{"formula": "B2NP", "sg": "P-4m2", "case": "+1% uniaxial deformation along [001]", "xc": "DFT-HSE06", "theoretical Eg [eV]": 1.49}
{"formula": "La2NbVO8", "sg": "I-4m2", "xc": "OFR2", "formation energy referenced to the I41/amd phases of LaVO4 and LaNbO4 [meV per atom]": 2.011}
{"formula": "Zr2AuAg", "sg": "Pmm2", "xc": "DFT-PBEsol", "remark": "without LO-TO splitting", "highest phonon wavenumber at q = 0 (without LO–TO splitting) [cm⁻¹]": 193}
{"formula": "YTi2Ge2", "sg": "I4/mmm", "xc": "DFT-r2SCAN", "ρ_calc [g/cm3]": 5.708, "mean NN distance [angstrom]": 2.688, "cell length a [angstrom]": 4.053, "unit-cell parameter c [angstrom]": 11.69, "average distance from the Ti site to its 8 nearest neighbors [angstrom]": 2.740}
{"formula": "Ti2Se", "sg": "P4/nmm", "xc": "DFT-HSE06", "theoretical Eg [eV]": 0.00}
{"formula": "Zr2TaNb5Se12", "sg": "P1", "xc": "DFT-PBEsol", "bulk elastic modulus [GPa]": 54}
{"formula": "Gd3MoO6", "sg": "R-3", "xc": "PET-OMat-S (machine-learned potential)", "remark": "without LO-TO splitting", "highest phonon wavenumber at q = 0 (without LO–TO splitting) [cm⁻¹]": 560}
{"formula": "SrCu2Te2", "sg": "I4/mmm", "case": "-2.4% uniaxial deformation along [100]", "xc": "MVS", "theoretical direct gap Eg,dir [eV]": 0.828}